When the elementary step NH₃* → NH₂* + H* on the Ir(111) surface precovered by 2.5 Me-amd nm⁻² (1.61 nm² cell, Me-amd: N,N'-dimethylacetamidinate) is calculated with rev-vdW-DF2 (remark: this method missed its lab check on clean surfaces' barriers; any barrier to entering the layer is left out), the apparent activation barrier, referenced to the gas-phase reactant is 0.25 eV. When the reaction Ru(CH2CHCHCH2)(PhEt)* → Ru(CH2CHCHCH)(PhEt)* + H* on Ru(0001) precovered with 7.5 O per nm² (1.59 nm² cell, PhEt: ethylbenzene) is calculated with RPBE//rev-vdW-DF2 (remark: the barrier may be far too high, as the path may not begin at the reactant's lowest pose), the apparent activation barrier, referenced to the gas-phase reactant is 1.68 eV and the change in transition-state energy from the clean surface, with both energies relative to the gas is 1.83 eV. When Mo(CO)₆(a) → Mo(CO)₅(a) + CO(a) on oxygen-precovered molybdenum (321) at 10.8 O nm⁻² (slab cell with a surface area of 1.67 nm²) is calculated with optB88-vdW//rev-vdW-DF2 (remark: the same calculation in rev-vdW-DF2 missed its lab check on clean surfaces' barriers; the layer rearranges into a higher form than its reference, and a lower one may exist; any barrier to entering the layer is left out), the apparent activation barrier, referenced to the gas-phase reactant is -0.01 eV. We ran optB88-vdW//rev-vdW-DF2 on the reaction HCOOH* → COOH* + H* on Rh(211) precovered with 1.7 hfac per nm² (1.78 nm² cell, hfac: hexafluoroacetylacetonate) (remark: the same calculation in rev-vdW-DF2 missed its lab check on clean surfaces' barriers; the layer has a lower arrangement that the search missed; the search may have missed a lower arrangement of the layer; any barrier to entering the layer is left out; the saddle is mainly another motion than the bond's breaking) and found that its apparent activation barrier, referenced to the gas-phase reactant is -0.70 eV.